{"formula": "ordered NbAs₀.₅P₀.₅", "sg": "Imm2", "xc": "r²SCAN", "remark": "doubtful: it includes the strain energy of another functional's geometry", "formation energy [eV/atom]": -0.9}
{"formula": "Sr3ZrNb2O9", "sg": "P-3m1", "xc": "SevenNet-l3i5 (machine-learned potential)", "formation energy [eV/atom]": -2.9}